{"formula": "β-BMo", "sg": "Cmcm", "case": "(001) single crystal, in-plane transport perpendicular to [100], fully diffuse surface scattering (p = 0)", "xc": "r2SCAN + a Boltzmann size-effect model", "remark": "not checked against measurements; its bulk resistivity comes from a calculation that missed its lab check", "295 K resistivity of a 5 nm-thick film [uOhm cm]": 23.6, "295 K resistivity of a 10 nm-thick film [uOhm cm]": 17.8, "295 K resistivity of a 20 nm-thick film [uOhm cm]": 14.9}
{"formula": "amorphous InGaZnO4 (cooled at 270 K/ps)", "case": "Zn atom (bonded to 3 O; 2.97 Å from the defect) at interstitial H (charge +1; as a hydroxyl; nearest metals Ga at 2.5 Å, In at 2.7 Å, Zn at 3.0 Å, In at 3.2 Å and Ga at 3.6 Å)", "xc": "HSE06 on r2SCAN geometries", "remark": "such values missed their lab check; a learned potential made the glass", "⁶⁷Zn quadrupolar coupling constant C_Q [MHz]": 48.0}
{"formula": "non-crystalline In–Ga–Zn oxide with [In]:[Ga]:[Zn] = 1:3:2", "case": "In atom (bonded to 6 O; 3.87 Å from the defect) at an O vacancy holding two H (charge +2; as one H on metal and a hydroxyl; the missing O was bonded to 1 Ga and 3 Zn; nearest metals Ga at 1.7 Å, Zn at 2.1 Å, Zn at 2.2 Å, Zn at 2.7 Å and Ga at 3.0 Å)", "xc": "DFT-r2SCAN", "remark": "such values missed their lab check, which had only other elements; a learned potential made the glass; includes a lasting rearrangement of the glass", "¹¹⁵In quadrupole coupling C_Q (eQV_zz/h) [MHz]": 267, "η_Q": 0.65}
{"formula": "amorphous Si3N4 with 4.3 NH2 and 4.3 NH per nm² versus amorphous SiO2 with 4.1 OH per nm²", "case": "initial uptake of Mo(CO)6 with no inhibitor, precursor at 10 Pa", "xc": "transition-state theory on ωB97M-V//r2SCAN+rVV10 (no better than guessing on published processes)", "remark": "r2SCAN+rVV10 missed its lab check on sticking probabilities; first steps on ideal surfaces, not a film's selectivity; one patch of a glass that a learned potential made; the slab has a lower form; this approach missed its lab check on selectivity", "log10 of the relative uptake rate, Si3N4 vs. SiO2, at 150 °C": -4.1, "log10 of the relative uptake rate, Si3N4 vs. SiO2, at 250 °C": -3.3, "log10 of the relative uptake rate, Si3N4 vs. SiO2, at 350 °C": -2.7}
{"formula": "cubic O3SrTi", "case": "La substituting for Ti (La_{Ti})", "xc": "DFT-HSE06", "remark": "less sure for a partly filled d or f shell; the host's gap is unsure; not checked against measurements", "(+/-) transition level above the valence band [eV]": 0.96, "(+/-) transition level below the conduction band [eV]": 2.37}
{"formula": "surface step N2H4* + Cl* → NH2NH* + HCl* on an Ru(0001) slab carrying 6.9 preadsorbed Cl atoms per nm²", "case": "simulation cell of 1.02 nm² in the surface plane", "xc": "rev-vdW-DF2", "remark": "this method missed its lab check on clean surfaces' barriers; an adsorbed state may be short-lived; the barrier may be too high, as the path starts above the reactants' lowest state", "reverse activation energy relative to the separately adsorbed products [eV]": 0.45}
{"formula": "Si2Ti", "sg": "Fddd", "case": "Ti excess of 0.2 at.%, cell axes labeled in order of increasing length", "xc": "r2SCAN + transition-state theory with r2SCAN vibrations", "remark": "this method missed its lab check on diffusion in compounds; leaves out a mechanism that could be faster; a lower path may exist", "diffusion activation energy Q of Si along [100] for net transport, not tracer diffusion, at 300 °C [eV]": 2.09, "lg D of Si parallel to a at 100 °C, mass-transport diffusivity rather than tracer diffusivity, D in cm² s⁻¹": -30.0, "lg D of Si parallel to a at 300 °C, mass-transport diffusivity rather than tracer diffusivity, D in cm² s⁻¹": -20.2, "lg D of Si parallel to a at 400 °C, mass-transport diffusivity rather than tracer diffusivity, D in cm² s⁻¹": -17.5, "a-axis diffusion prefactor D_0 for net transport of silicon, not tracer [cm²/s]": 0.01, "a-axis diffusion activation volume of Si for net transport, not tracer diffusion [atomic volumes]": 1.05}
{"formula": "PbTiO3 crystallized in a perovskite lattice", "case": "space group P4mm, zero stress, pseudocubic axes with a ≤ b ≤ c", "xc": "r2SCAN+rVV10", "remark": "not checked against measurements; functionals give different forms of the perovskite cell", "⟨B–X–B⟩ angle (B = octahedral cation, X = bridging anion) [degrees]": 166.0}
{"formula": "clean (100)-oriented TiN surface", "case": "reaction [C2H3O2]* + Zr(NMe2)4 → NMe2* + [C2H3O2]Zr(NMe2)3* (Zr(NMe2)4 = tetrakis(dimethylamido)zirconium) at a full inhibitor layer of acetic acid (bound by AcOH → C2H3O2* + ½ H2; 5.6 per nm²), less one molecule per cell,, lateral cell area: 1.78 nm²", "xc": "r2SCAN+rVV10", "remark": "not checked against measurements; the top may be a constrained point on the way into the layer", "E_TS − E(separated reactants) [eV]": -0.61}
{"formula": "PF3* → PF2* + F* on the Si-terminated Mo3Si(110) surface", "xc": "optB88-vdW//rev-vdW-DF2", "remark": "not checked against measurements", "reaction energy with each species adsorbed separately [eV]": -0.16}
{"formula": "non-crystalline In–Ga–Zn oxide with [In]:[Ga]:[Zn] = 5:1:6", "case": "O atom (neighbours In at 2.12 Å (which has 4 O), In at 2.19 Å (5 O), In at 2.26 Å (4 O), In at 2.46 Å (5 O); 2.33 Å from the defect) at an O vacancy (charge 0; the missing O was bonded to 4 In; nearest metals In at 1.5 Å, In at 2.1 Å, In at 2.2 Å, In at 2.6 Å and Zn at 3.7 Å), 1 eV line broadening, absolute energy scale set by the measured peak of ZnO", "xc": "r2SCAN with half a core hole", "remark": "not checked against measurements; a learned potential made the glass", "σ_peak (O K-edge absorption, 1st of 3 peaks) [Mb]": 1.13, "O K-edge absorption cross section at the 2nd of 3 peaks [Mb]": 0.82, "absolute height of the 3rd of 3 oxygen K-edge absorption peaks [Mb]": 1.08}
{"formula": "α-Al2O3", "case": "Ge–H defect pair (Ge_{Al}–H_{i}), charge +1, spin 1/2, about C1 symmetry, nucleus: O with 3 Al at 1.87 to 1.94 Å and 1 Ge at 2.14 Å, 2.14 Å from the atom with the most spin", "xc": "DFT-HSE06", "remark": "this charge is never the stable one", "p-orbital spin population in the atom's PAW sphere [electrons]": 0.064}
{"formula": "an isolated pair of neutral V and Kr atoms", "case": "lowest electronic state found, spin-unrestricted", "xc": "scalar-relativistic r2SCAN", "2M_S at R = 0.6 Å": 1, "2M_S at R = 0.7 Å": 3, "2M_S at R = 0.8 Å": 3, "2M_S at R = 0.9 Å": 3, "2M_S at R = 1 Å": 3, "2M_S at R = 1.1 Å": 5}
{"formula": "Sn_Ga defect near the interface between amorphous HfO2 and the amorphous InGa3Zn2O8 beneath it", "case": "at a depth of 2.6 Å in amorphous InGa3Zn2O8 from interface 1", "xc": "DFT-r2SCAN", "remark": "one site in one model; shallow levels aren't counted", "only stable charge state within the gap of amorphous InGa3Zn2O8 [e]": 1}
{"formula": "bare, unpassivated NiSi(010) (space group No. 62, Pnma setting, b shortest)", "case": "O atom (in Cl3MoO; bonded to Mo, and to Si of the surface) of reacted MoOCl4 (split into Cl3MoO (on Ni and Si) and Cl (on Si)), adsorbate coverage of 0.89 per nm²", "xc": "r2SCAN ΔSCF on r2SCAN+rVV10 geometries", "remark": "not checked against measurements; the thin slab distorts; the surface is metastable, as it has a lower form; other products may be lower", "O 1s binding energy shift relative to O bonded to Mo in gas-phase MoOCl4 (work function of the adsorbate-free surface added) [eV]": -4.00, "O 1s initial-state shift vs. Mo-bound O in MoOCl4(g), adsorbate-free surface work function added [eV]": -1.99, "final-state effect on the O 1s core-electron binding energy shift from O bonded to Mo in gaseous MoOCl4, with energy scales aligned by adding the adsorbate-free surface's work function [eV]": -2.01}
{"formula": "(0001) surface of β-Si3N4 with OH and NH coverages of 6.0 and 6.0 nm⁻²", "case": "ordered monolayer of the silanetriol C11H26O4Si (O-H* + R-Si(OH)3 → O-Si(OH)2R* + H2O, R = 11-hydroxyundecyl), molecular coverage 2 nm⁻², 1 per periodic cell", "xc": "optB88-vdW on rev-vdW-DF2 geometries", "remark": "this kind of calculation missed its lab check; such changes were mostly too negative; the silanes aren't cross-linked", "WF shift vs. uncoated substrate (flat-band vacuum-level step) [eV]": -0.80}
{"formula": "RhSi", "sg": "P213", "case": "free-standing 1.04 nm diameter [111] nanowire, 54 atoms per repeat, as Rh27Si27", "xc": "PBEsol on rescaled r2SCAN geometries", "remark": "this method missed its lab check on elements' work functions; partly reconstructed from the ideal cut", "work function Φ [eV]": 4.80}
{"formula": "Na dissolved interstitially in a-SiCN:H with 39% H", "case": "q = +1 e, Fermi level in mid-gap, arithmetic mean over the global-minimum sites of the cells", "xc": "HSE06 on r2SCAN geometries", "remark": "not checked against measurements; the glass is a bond-switching model; the glass settled further in some cells", "solution energy relative to a free Na atom [eV]": -1.43}
{"formula": "RuAl(110) (clean surface)", "case": "O atom (bonded to H and C, and to Ru of the surface) of intact adsorbed CF3COOH, adsorbate coverage of 1.00 per nm²", "xc": "RPBE ΔSCF on r2SCAN+rVV10 geometries", "remark": "not checked against measurements", "O 1s CLS with the bare substrate's work function added, vs. gaseous CF3COOH (O site bonded to H and C) [eV]": -3.23}
{"formula": "MeSH adsorbed on bare Cu(111)", "case": "coverage 1.14 × 10¹⁴ cm⁻², molecular state", "xc": "rev-vdW-DF2", "shortest bond from adsorbate S to surface Cu [angstrom]": 2.35}
{"formula": "a free-standing (101) film of 12 cation layers cut from polar orthorhombic (Pca21) ZrO2", "case": "polar axis c, 1×2 cell, with 1 × (O²⁻ added on the positive face and O²⁻ taken off on the negative face) per 74 Å² cell", "xc": "r2SCAN+rVV10", "remark": "not checked against measurements; the k-mesh can miss a band edge", "ionization energy at the positive polar face [eV]": 6.65, "ionization potential (IP) of the negative polar face [eV]": 6.06, "depth of the conduction band minimum below the vacuum level of the positive polar face [eV]": 2.90, "EA (negative polar face) [eV]": 2.31, "calculated VBM–CBM gap (counting any surface states) [eV]": 3.75}
{"formula": "CZr", "sg": "Fm-3m", "case": "one H atom captured by the C monovacancy, H coordinated by 6 Zr", "xc": "DFT-r2SCAN", "remark": "not checked against measurements", "interstitial H–vacancy binding energy without zero-point correction (positive = attractive) [eV]": 1.69, "binding energy E_b between the vacancy and the H interstitial (zero-point vibrations included, positive if binding is favourable) [eV]": 1.85}
{"formula": "amorphous HfO2 with 6.7 OH/nm²", "case": "full inhibitor layer of hexafluoroacetylacetone (enol) (bound by Hhfac + OH* → C5HO2F6* + H2O), grafting density 2.5 molecules/nm², 1.19 nm² simulation cell", "xc": "r2SCAN+rVV10", "remark": "one patch of a glass that a learned potential made", "⟨d(O–Hf)⟩ for bonds to the surface [angstrom]": 2.34, "average total Bader charge of the largest chemisorbed fragment of a molecule [e]": -0.80, "shift in the slab cell's dipole moment on inhibitor coverage, relative to the uninhibited surface (positive end towards vacuum counted as positive) [e Å]": -0.08}
{"formula": "a-SiN:H ([H] = 20 at.%, cell composition Si44N62H26)", "case": "reaction Si-H + NH3 → Si-NH2 + H2 of one molecule with one Si-H bond, one representative 1.46 Å bond, attacked Si coordinated by 1 H and 3 N, leaving H by 1 Si", "xc": "PBE0-D3(BJ) on r2SCAN+rVV10 geometries", "remark": "the same calculation in r2SCAN+rVV10 missed its lab check on reaction energies; the glass is a bond-switching model", "ΔE_rxn (vs. free molecule + empty glass, by-product removed to the gas phase, negative = favourable) [eV]": -0.39}